Calculations on a near-interface dangling-bond defect on a Si atom bonded to two other Si atoms and one O, in La-doped HfO$_2$/SiO$_2$ on (001) silicon (0.5 Å into the Si from interface 1, the upper (001) face of Si against SiO2, total charge +1, reaction: Si-H → bare Si + H in a nearby bond) with DFT-r2SCAN (remark: one path at one site in one model; the same calculation in HSE06 missed its lab check) yield an energy of the transition state relative to the neutral passivated site alone and a hole at the valence edge of Si of 2.64 eV and an energy of the final state relative to the neutral passivated site alone and a hole at the valence edge of Si of 2.09 eV.